First-principles data

Calculations on CsYCu2P2 in P-3m1, trigonal with HSE06 yield a calculated band gap of 0.00 eV.
Calculations on HfNb2Te2 in I4/mmm with HSE06 yield a calculated band gap of 0.00 eV.
With r²SCAN, we obtain for Ca3Au2Al7 in R-3m a calculated band gap of 0.00 eV.
Calculations on Cu2GaS3 in Cc, monoclinic with HSE06 yield a calculated band gap of 0.00 eV.
With HSE06, we obtain for SrNiAuP in P4/nmm, tetragonal a calculated band gap of 0.00 eV.
With HSE06, we obtain for Ag2Al2TeS3 in C2, monoclinic a calculated band gap of 2.60 eV.
Calculations on PaPdGeH in P3m1, trigonal with r²SCAN yield a calculated band gap of 0.21 eV.
With r²SCAN, we obtain for HfV2Ru5B2 in P4/mbm, tetragonal a calculated band gap of 0.00 eV.